## V5RhPt4 (P4/mmm)
r2SCAN results
G-modulus: 129 GPa
Young's modulus: 324 GPa
Poisson ratio (ν): 0.26
density: 13.4 g/cc
B: 223 GPa
universal elastic anisotropy (A_U): 0.85

## Tl2BeF4 (Pnma)
r2SCAN results
G-modulus: 9.2 GPa
Young's modulus: 25.3 GPa
Poisson ratio (ν): 0.37
density: 7.16 g/cc
B: 30.8 GPa
universal elastic anisotropy (A_U): 0.88

## Ba4PdCu (P2/m)
r²SCAN+rVV10 results
G-modulus: 5.5 GPa
Young's modulus: 14.4 GPa
Poisson ratio (ν): 0.31
density: 4.43 g/cc
B: 12.1 GPa
universal elastic anisotropy (A_U): 0.73

## orthorhombic magnesium germanium nitride (Pna21, no. 33)
r2SCAN results
G-modulus: 91.9 GPa
Young's modulus: 232 GPa
Poisson ratio (ν): 0.26
density: 4.42 g/cc
B: 162 GPa
universal elastic anisotropy (A_U): 0.13
lab value: density = 4.41 g/cm³ (X-ray density, X-ray powder diffraction)

## MnRuIrSi (F-43m, no. 216)
r2SCAN results
G-modulus: 121 GPa
Young's modulus: 315 GPa
Poisson ratio (ν): 0.30
density: 12 g/cc
B: 261 GPa
universal elastic anisotropy (A_U): 0.01

## IST (I4/mmm, no. 139)
r²SCAN+rVV10 results
G-modulus: 26.5 GPa
Young's modulus: 68.2 GPa
Poisson ratio (ν): 0.29
density: 6.93 g/cc
B: 53.8 GPa
universal elastic anisotropy (A_U): 0.53

## CaLaFeSbO6 (P1, no. 1)
r²SCAN+U results
G-modulus: 57.9 GPa
Young's modulus: 154 GPa
Poisson ratio (ν): 0.33
density: 5.94 g/cc
B: 145 GPa
universal elastic anisotropy (A_U): 0.21

## La5SnBi4 (I4/m, no. 87)
r²SCAN+rVV10 results
G-modulus: 23.9 GPa
Young's modulus: 62.3 GPa
Poisson ratio (ν): 0.30
density: 7.59 g/cc
B: 52.3 GPa
universal elastic anisotropy (A_U): 2.8

## SrPtGa6 (P4/mmm, no. 123)
r2SCAN results
G-modulus: 32.9 GPa
Young's modulus: 86.6 GPa
Poisson ratio (ν): 0.32
density: 7.50 g/cc
B: 77.9 GPa
universal elastic anisotropy (A_U): 0.13

## Ca3Ag4Zn2 (C2/m, no. 12)
r2SCAN results
G-modulus: 17.8 GPa
Young's modulus: 47.9 GPa
Poisson ratio (ν): 0.34
density: 5.55 g/cc
B: 47.9 GPa
universal elastic anisotropy (A_U): 0.31

## K2Li(SCN)3 (Pna21, no. 33)
r2SCAN results
G-modulus: 8.5 GPa
Young's modulus: 22.0 GPa
Poisson ratio (ν): 0.29
density: 1.76 g/cc
B: 17.0 GPa
universal elastic anisotropy (A_U): 0.31

## ZrCoIrAl (F-43m)
r2SCAN results
G-modulus: 85.9 GPa
Young's modulus: 224 GPa
Poisson ratio (ν): 0.30
density: 10.1 g/cc
B: 188 GPa
universal elastic anisotropy (A_U): 0.24

## Y3ZrP4 (Cmmm)
r2SCAN results
G-modulus: 72.3 GPa
Young's modulus: 176 GPa
Poisson ratio (ν): 0.21
density: 4.64 g/cc
B: 103 GPa
universal elastic anisotropy (A_U): 0.48

## chromium metaphosphate (Cc, no. 9)
r²SCAN+U results
G-modulus: 53.7 GPa
Young's modulus: 128 GPa
Poisson ratio (ν): 0.19
density: 3.04 g/cc
B: 66.4 GPa
universal elastic anisotropy (A_U): 0.36

## HfNbIr6 (P4/mmm, no. 123)
r2SCAN results
G-modulus: 199 GPa
Young's modulus: 494 GPa
Poisson ratio (ν): 0.24
density: 19.6 g/cc
B: 320 GPa
universal elastic anisotropy (A_U): 0.37

## ScFeCoSi2 (I-4m2, no. 119)
r2SCAN results
G-modulus: 98.4 GPa
Young's modulus: 247 GPa
Poisson ratio (ν): 0.26
density: 5.29 g/cc
B: 170 GPa
universal elastic anisotropy (A_U): 0.07

## BaSrIn2Sn2 (P63/mmc)
r2SCAN results
G-modulus: 24.7 GPa
Young's modulus: 60.7 GPa
Poisson ratio (ν): 0.23
density: 5.79 g/cc
B: 35.7 GPa
universal elastic anisotropy (A_U): 0.41

## BaVAs2O8 (P21/c, no. 14)
r²SCAN+U results
G-modulus: 24.7 GPa
Young's modulus: 63.4 GPa
Poisson ratio (ν): 0.28
density: 4.54 g/cc
B: 45.9 GPa
universal elastic anisotropy (A_U): 1.1

## MnFeGe (Pmmn, no. 59)
r2SCAN results
G-modulus: 61.1 GPa
Young's modulus: 156 GPa
Poisson ratio (ν): 0.28
density: 7.37 g/cc
B: 113 GPa
universal elastic anisotropy (A_U): 0.93

## Pr2TiO5 (Pnma)
r2SCAN results
G-modulus: 56.8 GPa
Young's modulus: 149 GPa
Poisson ratio (ν): 0.31
density: 5.60 g/cc
B: 133 GPa
universal elastic anisotropy (A_U): 0.30

## SrPdPtAl5 (Imm2, no. 44)
r2SCAN results
G-modulus: 50.8 GPa
Young's modulus: 127 GPa
Poisson ratio (ν): 0.25
density: 5.74 g/cc
B: 85.4 GPa
universal elastic anisotropy (A_U): 0.12

## NiMn3(PO4)4 (Pm)
r²SCAN+U results
G-modulus: 56.6 GPa
Young's modulus: 132 GPa
Poisson ratio (ν): 0.17
density: 3.78 g/cc
B: 66.2 GPa
universal elastic anisotropy (A_U): 0.29

## MnHfTiO6 (P42nm, no. 102)
r²SCAN+U results
G-modulus: 116 GPa
Young's modulus: 297 GPa
Poisson ratio (ν): 0.29
density: 6.48 g/cc
B: 228 GPa
universal elastic anisotropy (A_U): 1.5

## YMgRhIn3 (Pmma, no. 51)
r2SCAN results
G-modulus: 39.2 GPa
Young's modulus: 101 GPa
Poisson ratio (ν): 0.29
density: 7.16 g/cc
B: 80.5 GPa
universal elastic anisotropy (A_U): 1.2